First-principles data

Compound & Symmetry & System & Method & Remark & Result \\
\hline
trigonal MnBrCl & P3m1, #156 & - & r²SCAN+rVV10 & - & density 3.86 g/cm³; energy above competing phases 7 meV/atom; cohesive energy 3.52 eV/atom \\
K3BP2 & Immm & - & G0W0@r²SCAN & - & least direct gap by G0W0 from r2SCAN 3.49 eV; excess of the least direct gap over the band gap by G0W0 from r2SCAN 0.46 eV \\
crystal of BAs with beryllium doping of 10^18.85 per cm³, thermally annealed at 700 °C following 900 °C growth at anion share 0.5 under hydrogen at 10^−1 bar & - & - & HSE06 (33% exact exchange in cubic BN) defect energies in mass action & an upper limit & log10 of the compensating charge per cm³ 12 \\
PaIr & Cmcm & - & r²SCAN & - & volume 21.6 Å³ per atom \\
GaSe with Zn impurities at 10^16 cm⁻³, grown at 450 °C under conditions corresponding to 0.9 on a scale from anion-poor (0) to anion-rich (1) & - & - & HSE06 with PBEsol spin-orbit shift & - & acceptor level 0.270 eV \\
orthorhombic antiperovskite Ca$_{3}$SiO & Pnma, #62 & - & r²SCAN+rVV10 & - & net moment 0.00 μB per atom \\
cubic GaN, doped with 10^17 cm⁻³ Mg, grown at 1050 °C with anion share 1 & - & - & VASP (PBEsol with hybrid band edges) & - & acceptor level 0.127 eV \\
orthorhombic LiZn$_{2}$AlTe$_{4}$ & Pnma, #62 & - & r²SCAN+rVV10 & - & net moment 0.00 μB per atom \\
CsC2 & P63/mmc & (0001) surface & r²SCAN+rVV10 & - & work function 2.04 eV \\
CaPb2I6 & I-4m2 & (001) surface & rev-vdW-DF2 & - & surface energy 0.05 J/m² \\
Nb5Ga4 & P63/mcm & (11-21) surface & r²SCAN & - & surface energy 2.25 J/m² \\
hexagonal NaMgAlF$_{6}$ & P$\bar{6}$c2, #188 & - & r²SCAN & - & theoretical least direct gap 8.38 eV \\